r2SCAN gives the (013) surface of V12CrSi3 (Pmmm) a surface energy of 2.8 J/m².
r2SCAN gives the (2-1-12) surface of CeGaSbO6 (P312) a surface energy of 1.2 J/m².
r²SCAN+rVV10 predicts that the (20-1) surface of Cu2 Ga2 S1 Te3 (C2, no. 5) has a surface energy of 0.6 J/m².
r²SCAN+U gives the (100) surface of MgMnCr4O8 (F-43m) (remark: may be polar) a surface energy of 2.0 J/m².
r2SCAN gives the (110) surface of Hf1 Rh1 Ru1 Sc1 (F-43m, no. 216) a surface energy of 2.1 J/m².
r2SCAN predicts that the (11-1) surface of Zn2Si2AsP3 (C2) has a surface energy of 0.9 J/m².
r²SCAN+rVV10 gives the (241) surface of Au1 Cd1 K1 Se2 (Cmme, no. 67) a surface energy of 0.4 J/m².
PBEsol gives the (10-12) surface of Au1 Ga1 Zr1 (P-6m2, no. 187) a surface energy of 1.6 J/m².
r²SCAN+rVV10 gives the (311) surface of Bi1 In1 (Fm-3m, no. 225) a surface energy of 0.5 J/m².
r2SCAN predicts that the (01-12) surface of Mn3 Si2 V3 (R32, no. 155) has a surface energy of 2.4 J/m².
r2SCAN gives the (011) surface of AgCdAlTe3 (C2221) a surface energy of 0.3 J/m².
r2SCAN predicts that the (017) surface of Li4MgHg3 (Immm) has a surface energy of 0.7 J/m².
r²SCAN+rVV10 gives the (100) surface of Bi2 S1 Te2 (Pnma, no. 62) a surface energy of 0.2 J/m².
r2SCAN gives the (01-12) surface of Ag3 In3 Mg1 (R-3, no. 148) a surface energy of 0.8 J/m².
r2SCAN predicts that the (121) surface of orthorhombic LaTiO3 (Pnma) has a surface energy of 1.2 J/m².
r2SCAN predicts that the (40-3) surface of β-Bi2Ti4O11 has a surface energy of 0.8 J/m².